{"compound": "Au2PdInSb", "space_group": "P3m1", "method": "rVV10", "density of states within about 0.2 eV of the Fermi energy [states/eV per atom]": 0.477}
{"compound": "Ir5Ta3", "space_group": "Amm2", "method": "DFT-PBEsol", "density of states within about 0.2 eV of the Fermi energy [states/eV per atom]": 0.557}
{"compound": "Ti2PdCoZn2In2", "space_group": "P-4m2", "method": "r2SCAN+rVV10", "density of states within about 0.2 eV of the Fermi energy [states/eV per atom]": 0.334}
{"compound": "BaF6W", "space_group": "Fm-3m", "system": "ε = +2% along [001], all other strain components zero", "method": "DFT-PBEsol", "remark": "doubtful: the average over energy may be far from the value at the Fermi level itself, and can even change the other way", "density of states within about 0.2 eV of the Fermi energy [states/eV per atom]": 1.933}
{"compound": "HgSiTe", "space_group": "Pmmn", "system": "in the unit cell of HgSiSe", "method": "hybrid DFT (HSE06)", "remark": "doubtful: it relaxed to a cell whose proportions differ from the given one's by over 8%", "density of states within about 0.2 eV of the Fermi energy [states/eV per atom]": 0.181}
{"compound": "Co2NiAl", "space_group": "P4/mmm", "system": "at 3 GPa", "method": "r2SCAN+SOC", "density of states within about 0.2 eV of the Fermi energy [states/eV per atom]": 0.645, "maximum local spin moment [Bohr magnetons]": 1.633, "maximum absolute site-resolved orbital moment m_orb [Bohr magnetons]": 0.066}
{"compound": "HfZrTa2Ge2", "space_group": "I4mm", "system": "-0.5% uniaxial strain along [110]", "method": "DFT (r2SCAN)", "density of states within about 0.2 eV of the Fermi energy [states/eV per atom]": 0.400, "E_strained − E_unstrained [meV atom⁻¹]": 0.449, "uniaxial stress (tension positive) [GPa]": -1.680}
{"compound": "Ag3Pt", "space_group": "Pm-3m", "system": "at 8 GPa", "method": "DFT (LDA)", "density of states within about 0.2 eV of the Fermi energy [states/eV per atom]": 0.308, "average electron speed at the Fermi level [10⁵ m/s]": 7.979}
{"compound": "Al2NiPt", "space_group": "P4/mmm", "system": "ε = +1.6% along [001], all other strain components zero", "method": "DFT-PBEsol", "density of states within about 0.2 eV of the Fermi energy [states/eV per atom]": 0.433, "average electron speed at the Fermi level [10⁵ m/s]": 6.362}
{"compound": "BaCs2O4Pt", "space_group": "I-4m2", "method": "AM05", "density of states within about 0.2 eV of the Fermi energy [states/eV per atom]": 1.301}
{"compound": "La3S4Y", "space_group": "Cmmm", "method": "DFT (r2SCAN)", "density of states within about 0.2 eV of the Fermi energy [states/eV per atom]": 0.505}
{"compound": "Zr3S3Se2Te", "space_group": "P3m1", "method": "DFT (r2SCAN)", "density of states within about 0.2 eV of the Fermi energy [states/eV per atom]": 0.192}
{"compound": "Cu4Mg3Zr", "space_group": "Im-3m", "method": "DFT (r2SCAN)", "density of states within about 0.2 eV of the Fermi energy [states/eV per atom]": 0.750}
{"compound": "Mo2Ru3Ag3", "space_group": "Amm2", "method": "AM05", "density of states within about 0.2 eV of the Fermi energy [states/eV per atom]": 0.661}
{"compound": "ZrTiSb", "space_group": "P4/nmm", "method": "DFT-PBEsol", "density of states within about 0.2 eV of the Fermi energy [states/eV per atom]": 0.662, "Voigt–Reuss–Hill shear modulus [GPa]": 44.75, "polycrystalline Young's modulus (Hill) [GPa]": 120.2, "elastic stiffness coefficient c11 [GPa]": 162.2, "elastic stiffness coefficient c12 [GPa]": 127.2, "elastic stiffness coefficient c13 [GPa]": 86.64}
{"compound": "CaGeIn", "space_group": "P3m1", "method": "BEEF-vdW", "density of states within about 0.2 eV of the Fermi energy [states/eV per atom]": 0.396, "average electron speed at the Fermi level [10⁵ m/s]": 5.855}